formula	system	method	remark	result
thermal ALD of Ru on Ru(0001) from RuF5, then H2O	doses: 10 Pa for 2 s then 100 Pa for 10 s, with 5 s purges	a mean-field microkinetic model on optB88-vdW//rev-vdW-DF2 (worse than guessing on published processes)	this model missed its lab check; no growth of Ru, with solid RuO2 favoured; that may be false, as this functional puts deposition too far uphill	net Ru deposition per ALD cycle at 200 °C 0.00 atoms/nm²; net Ru deposition per ALD cycle at 300 °C 0.00 atoms/nm²; net Ru deposition per ALD cycle at 400 °C 0.00 atoms/nm²
thermal ALD of RuSi with Ru(CO)₅ as the first precursor and SiH₄ then H₂ as co-reactants on the Ru/Si-terminated (110) face of CsCl-structured RuSi	doses: 10 Pa for 2 s then 100 Pa for 10 s then 100 Pa for 10 s, with 5 s purges	a mean-field microkinetic model on r²SCAN+rVV10//rev-vdW-DF2 (worse than guessing on published processes)	this model missed its lab check; growth from the precursor alone may be false; the model has no sink for the precursor's carbon, so any that stays limits growth; unlimited, CVD-like growth from an endless supply of gas, off the film's composition, with solid SiO2 favoured	net Ru deposition per ALD cycle at 100 °C 0.34 atoms/nm²; net Si deposition per ALD cycle at 100 °C 0.51 atoms/nm²